| Crystal | Symmetry | Functional | Calculated E_gap [eV] |
|---|---|---|---|
| monoclinic Mg2SnSiN4 | Pc, No. 7 | HSEsol | 3.23 |